{"formula": "•Ge≡Ge3 defect near the Al2O3/Ge(001) interface", "case": "0.6 Å into the Ge from interface 2, the lower (001) face of Ge against Al2O3, total charge +1, reaction: Ge-H + H on an anion → bare Ge + H2", "xc": "HISS", "remark": "one path at one site in one model; a doubtful saddle; no saddle lies above both ends; not checked against measurements", "transition-state energy ETS referenced to an isolated neutral DB, H2(g) and a hole at the germanium valence band edge [eV]": 0.20}
{"formula": "•Ge≡Ge3 defect near the SiO2/Ge(001) interface", "case": "0.7 Å into the Ge from interface 1, total charge +1, reaction: Ge-H + H on an anion → bare Ge + H2", "xc": "r2SCAN", "remark": "one path at one site in one model; not checked against measurements", "transition-state energy ETS referenced to an isolated neutral DB, H2(g) and a hole at the germanium valence band edge [eV]": 0.89, "energy of the reaction end point, taking the isolated charge-neutral dangling bond plus H2(g) plus a hole at the germanium VBM as zero [eV]": 0.63}
{"formula": "germanium dangling bond with two Ge neighbors and one O neighbor, near the interface between Ge(001) and GeO2", "case": "0.9 Å into the Ge from interface 1, total charge +1, reaction: Ge-H + H on an anion → bare Ge + H2", "xc": "r2SCAN", "remark": "one path at one site in one model; not checked against measurements", "transition-state energy ETS referenced to an isolated neutral DB, H2(g) and a hole at the germanium valence band edge [eV]": 0.56, "energy of the reaction end point, taking the isolated charge-neutral dangling bond plus H2(g) plus a hole at the germanium VBM as zero [eV]": 0.44}